Simulation summary

DFT (PBEsol) predicts that the band of the wag of NH2 bonded to Hf and Si (one mode per cell) at the reacting site after the step N-Hf(NH2)(NEtMe)2* + NH3 → N-Hf(NH2)2(NEtMe)* + HNEtMe (earlier: Hf(NEtMe)4 binds at N-H and loses NEtMe as HNEtMe, then NH3 replaces the grafted group's NEtMe with NH2, releasing HNEtMe) on β-Si3N4(0001) with 6.0 NH2 and 6.0 NH per nm² (1.5 nm² cell) (remark: such values missed their lab check in r2SCAN+rVV10; the product may have lower forms) has an ω$_{harm}$ of 786 1/cm.
r²SCAN+rVV10 predicts that the band of the C-C stretch of CH bonded to two C and Co (the lower in wavenumber of 2 such; one mode per cell) at the reacting site after the step CoCp(CO)2 → Co(C5H5)(CO)* + CO* on pristine Mo(110) slab (cell covering 1.1 square nanometres) (remark: such values missed their lab check in r2SCAN+rVV10; the product may have lower forms) has an ω$_{harm}$ of 1125 1/cm and a harmonic frequency of the deuterated isotopologue (D replacing H) of 1066 1/cm.
DFT (r2SCAN) predicts that the (0001) surface of HfB2 (P6/mmm) (AlB2-type structure, 17.4 Å slab, relaxed in the 1×1 cell, cut between atomic planes 1.74 Å apart, with B outermost on one side and Hf on the other, on the side cut with Hf outermost, for the B atom 1.68 Å below the outermost atom) (remark: r2SCAN probably overstates the clean faces' magnetism) has an out-of-plane displacement Δz from the bulk site (positive outward) of 0.02 Å, a lateral displacement relative to the bulk-terminated position of 0.00 Å, a net Bader charge of -0.88 e, a d$_{min}$(B-B) of 1.811 Å and an on-site magnetic moment m of 0.00 μ_B.
rev-vdW-DF2 predicts that an ordered monolayer of the aminosilane C22H49NSi (O-H* + R-SiMe2(NMe2) → O-SiMe2R* + HNMe2, R = octadecyl) on hydroxylated α-Al2O3(1-102), with 4.1 terminal OH and 4.1 bridging OH per nm² (2.05 molecules per nm², 1 per cell) (remark: not checked against measurements) has a monolayer formation energy per molecule from the uncoated substrate and the vapor (negative values favorable) of -2.32 eV and an area-normalised energy of reaction between the uncoated substrate and the vapour (negative when exothermic) of -4.8 eV/nm².
DFT (r2SCAN) predicts that interstitial O near the interface of amorphous SiO2 on amorphous InGaZnO4 (5.7 Å into the amorphous InGaZnO4 from interface 1, bonded to 1 In + 1 O + 1 Zn at charge +2, bonded to 2 Ga + 1 In + 1 Zn at charge -2, Fermi level at the VBM of amorphous InGaZnO4, against O2 molecules) (remark: one site in one model; includes a wider rearrangement of the stack; the defect moves or rebonds away from this site; not converged with the cell's size; its depth differs with its charge; not checked against measurements) has an E$_{f}$ (q = -2) of 3.10 eV.
LAK on r²SCAN geometries predicts that O-doped cubic BN (F-43m) with 3.12% of the N sites substituted (2.7×10²¹ cm⁻³) (regularly spaced neutral dopants, constrained to the pristine r2SCAN cell, no SO coupling) (remark: not checked against measurements) has a VBM shift upon doping, with host-core alignment of -0.121 eV, a VBM spectral weight of 99 %, a proportion of the VBM wavefunction residing on O of 1.7 %, a doping-induced conduction band edge shift (aligned at the host cores) of -0.161 eV, a spectral weight retained by the conduction band edge of 97 % and an atom-projected weight of O at the conduction band edge E$_{C}$ of 2.4 %.
HISS predicts that the V$_\text{O}$–H$_\text{i}$ complex in α-quartz silica (P3$_{2}$21) (μ$_{tot}$(q = +3) = 0 μB, μ$_{tot}$(q = +2) = 1 μB) (remark: one charge is never the lowest (negative U); the pair isn't bound at some charges; an unsure charge correction; this method missed its lab check) has a trap level E$_{t}$ − E$_{v}$ (3+/2+) of 3.94 eV and a trap depth E$_{c}$ − E$_{t}$ (3+/2+) of 5.03 eV.
DFT (r2SCAN) predicts that an O atom (bonded to 3 In and 1 Ga; 3.14 Å from the defect) at an O vacancy (charge 0; the missing O was bonded to 3 In and 1 Ga; nearest metals In at 1.7 Å, In at 2.0 Å, In at 2.4 Å, Ga at 2.4 Å and Ga at 3.4 Å) in amorphous oxide of In and Ga in the atomic ratio 1:1 (remark: such values missed their lab check; a learned potential made the glass; the sign means little, as η is near 1) has an electric quadrupole coupling constant C_Q of the O-17 nucleus of -3.42 MHz and a quadrupole asymmetry parameter η of 0.91.
DFT (r2SCAN) gives the Cu$_\text{Zn}$–Ga$_\text{Zn}$ complex in B4 zinc oxide (net charge 0 e) a q$_{Bader}$(O) for one atom 1.2 Å from the defect center of -1.27 e, a q$_{Bader}$(O) for one atom 2.4 Å from the defect center of -1.25 e, a q$_{Bader}$(O) averaged over 2 atoms 2.5 Å from the defect center of -1.27 e, a q$_{Bader}$(Zn) for one atom 2.7 Å from the defect center of 1.28 e, a q$_{Bader}$(O) for one atom 2.7 Å from the defect center of -1.29 e and a q$_{Bader}$(Zn) for one atom 2.8 Å from the defect center of 1.28 e.
PBE0-D3(BJ)//ωB97X-D3(BJ) gives the gas-phase dissociation SbMe2(OiPr) → SbMe2 + OiPr (remark: not checked against measurements) a bond strength (BDE, 0 K) of 2.87 eV.
r²SCAN+rVV10 gives wurtzite-type Zn$_{0.67}$Mg$_{0.33}$O with calcium substituted on 16.7% of the cation sites (zero external stress, single Zn$_{24}$Mg$_{16}$Ca$_{8}$O$_{48}$ SQS cell, lowest-lying free (unconstrained) switching path found, 48-f.u. cell) (remark: not checked against measurements; its saddle is one of uniform reversal) a ferroelectric switching barrier of 19.1 meV per formula unit.
PBEsol on HSE06 geometries predicts that Al on B's site next to B on N's site in h-BN (P63/mmc) (at the measured lattice, charge +1, spin 1/2, about Cs symmetry, nucleus: N with 3 B at 1.45 Å, 3.13 Å from the atom with the most spin) has a ¹⁴N isotropic hyperfine coupling constant of 2.22 MHz, a ¹⁴N anisotropic hyperfine constant b (A∥ = a + 2b) of 0.90 MHz, a C$_{Q}$(¹⁴N) of 0.34 MHz and a spin density integrated over the atom's Voronoi cell of 0.017 electrons.
r²SCAN+rVV10 gives acetylacetone (enol) adsorbed on fluorinated rutile GeO2(110), with 5.6 terminal F and 5.6 bridging F per nm² (molecularly adsorbed at 0.93 per nm²) (remark: not checked against measurements; the gap nearly closes, so it's sensitive to the cell and method; depends on the slab's thickness) an adsorbate binding energy E$_{b}$ (more negative = stronger binding) of -0.61 eV.
LAK on r²SCAN geometries predicts that AlN (space group P63mc) doped with 3.0×10²¹ cm⁻³ Se (6.25% of the N sublattice) (regularly spaced neutral dopants, constrained to the pristine r2SCAN cell, no SO coupling) (remark: not checked against measurements; the structure may be peculiar to so small a cell) has a theoretical mean energy of the second-lowest majority-spin in-gap impurity band relative to the VBM of 2.98 eV, a theoretical second-lowest majority-spin in-gap impurity band bottom above the VBM of 2.45 eV, a theoretical upper edge of the second-lowest majority-spin in-gap impurity band relative to the VBM of 3.24 eV, an electron occupancy of the next-to-lowest majority-spin impurity band in the gap of 100 %, a second-lowest majority-spin in-gap impurity-band weight on Se of 1 % and a projected weight on the selenium dopant's neighbours of the second-lowest majority-spin impurity band in the band gap of 38 %.
r²SCAN+rVV10//rev-vdW-DF2 predicts that gaseous Ga2(tBu)4(CH5N2)2 in the saturated vapor over solid Ga2(tBu)4(CH5N2)2 (CH5N2 has SMILES C[N-]N) (molecular crystal, P21/c, Z = 2 per primitive cell, hypothetical packing taken from the Al analogue, ordered model of a disordered structure) (remark: the same calculation in rev-vdW-DF2 missed its lab check on differences between like compounds; melting and decomposition are ignored) has a vapor mole fraction y$_{i}$ at P$_{sat}$ = 1 Torr of 1.
r²SCAN+rVV10 gives initially bare Pd(111), after adsorbing 30.5 F per nm² (0.79 nm² cell) (remark: a rebuilt layer, which a real surface needn't reach; from a provisional projection; its electronic state is in doubt; r2SCAN+rVV10's magnetism here may be an artefact) an arithmetic mean of the F-Pd ICOHP over added F atoms bonded to 2 Pd of -2.38 eV and an ICOBI_avg (F–Pd) for added F with 2 F–Pd bonds of 0.32.
r²SCAN+rVV10 gives a neutral P atom on As's site in clean (2×2)-reconstructed InAs(111)B surface (cell cross-section 1.92 nm² parallel to the surface) a mean length of the P atom's bonds to the host (in an adatom's place) of 2.36 Å, a mean length of the P atom's bonds to the host (in the top atomic layer (a site that bears an adatom)) of 2.55 Å, a mean bond length of P to its host neighbors at a threefold site in the outermost layer of 2.52 Å, an average P–host bond length for P in the third atomic layer of 2.54 Å and a mean length of the P atom's bonds to the host in the fifth atomic layer of 2.56 Å.
r²SCAN ΔSCF on r²SCAN+rVV10 geometries gives a C atom (in a molecule with no bond to the surface; bonded to 2 H, C and S) of intact adsorbed HexSH on Si(100)(2×1) with 0.5 ML OH and 0.5 ML H paired on each dimer, with OH confined to one side of the row (θ = 0.85 nm⁻²) (remark: its lab check passed, but had no case like this; the surface is metastable, as it has a lower form) a C 1s core-level binding energy (CLBE, from the surface's pre-adsorption vacuum level, aligned to one measured peak) of 290.17 eV.
r²SCAN+rVV10 gives the reaction Sc* + 3 F* + 2 THF(g) → Sc vacancy + ScF3(THF)2(g) at a top Sc atom (originally bonded to 5 F) on ScF$_{3}$(100), fivefold site (simulation cell with a 1.62 nm² cross-section parallel to the surface) (remark: not checked against measurements; includes a rearrangement of the surface; the vacancy's form may be peculiar to r2SCAN+rVV10) a net reaction energy per atom removed of 2.86 eV.
ωB97M-V/SMD//B3LYP-D4 predicts that the first transition state in the aqueous cleavage of the Si-N bond of Si(OH)3-N(SiH3)2 (a cluster model of silicon nitride) by H2O2 (keeping its O-O bond) (3 further explicit waters, etchant at 1 mol/L, associative path; at this point: Si-O forms and H transfer) has a Wiberg bond index (WBI) for the Si-N bond to the departing group of 0.68, an IAO-derived charge of the silicon center of 1.83 e, a leaving N atom charge (IAO) of -1.34 e and a Wiberg bond index of the forming Si–O bond of 0.35.
r²SCAN on HSE06 geometries predicts that Ge on Y's site next to N on O's site in cubic Y2O3 (Ia-3) (charge -1, spin 1/2, on the Y site with 6 O at a mean 2.28 Å, about C1 symmetry, nucleus: Y with 5 O at 2.24 to 2.35 Å and 1 N at 2.30 Å, 3.64 Å from the atom with the most spin) (remark: this charge is never the stable one) has a spin density integrated over the atom's Voronoi cell of 0.018 electrons.
ωB97M-V/SMD//B3LYP-D4 gives HF$_{2}$⁻ attack on Si(SiH$_{3}$)$_{3}$-H (a cluster representing silicon) with Si–H cleavage in water (1 additional explicit water molecule(s), etchant 1 mol/L, associative pathway) (remark: this method missed its lab check; with so few waters the separated reactants lie too high, so the etchant seems too reactive) an electronic energy change on forming the reactant complex from the isolated reactants of -18.9 kJ mol⁻¹, a relative electronic energy of TS1 (Si–F bond forming, separated reactants = 0) of 14.1 kJ mol⁻¹, an electronic energy change on forming the intermediate adduct from the isolated reactants of 9.2 kJ mol⁻¹ and an electronic energy change from the isolated reactants to the product complex of -71.0 kJ mol⁻¹.
r²SCAN on HSE06 geometries predicts that the Na$_\text{Mg}$–Ti$_\text{Mg}$ complex in rock-salt magnesium oxide (charge -1, spin 1, about C2v symmetry, nucleus: O with 4 Mg at 2.01 to 2.10 Å, 1 Ti at 2.13 Å and 1 Na at 2.23 Å, 2.13 Å from the atom with the most spin, mean of 2 alike) has a C$_{Q}$(¹⁷O) of 0.74 MHz and a spin density integrated over the atom's Voronoi cell of 0.033 electrons.
PW6B95-D3(BJ)//ωB97X-D3(BJ) predicts that the complex between the products MoH$_{3}$Cl and HCl of the gas-phase MoH$_{2}$Cl$_{2}$ + H$_{2}$ protolysis (triplet multiplicity) (remark: not checked against measurements) has an enthalpy minus the summed enthalpies of the isolated reactants, all at 298 K of 106.3 kJ mol⁻¹.